compound; space group; functional; minimum optical phonon frequency ω_min at the Γ point (imaginary modes negative) [1/cm]
Y6AsN2S2; #12; SevenNet-0 (machine-learned potential); 76.08
Ag4Zn; C2/m; MACE-MPA-0 (machine-learned potential); 72.16
NbCo2B2; #36; SevenNet-l3i5 (machine-learned potential); 144.9
MnAu5Cu6; Immm; SevenNet-0 (machine-learned potential); 57.44
Sc3AsTe3; #11; SevenNet-0 (machine-learned potential); 37.09
BaCa2Mg; P4mm; DFT (PBEsol); 74.97
Sr3Cu2Ge3; #63; PET-OMat-S (machine-learned potential); 44.56
La2PtAs2; #194; PET-OMat-S (machine-learned potential); 19.06